DFT results

interstitial C at the Σ9 (221)[1-10] symmetric tilt grain boundary in fluorite CoSi2 (most stable interstitial site, one solute atom per 1.27 nm²) was studied in r2SCAN meta-GGA (remark: not checked against measurements; it's nearly two separate defects in one place), where its segregation energy from its most stable form, which pushes one Co off its site into an interstice, in bulk CoSi2 (negative if bound) equals -0.46 eV.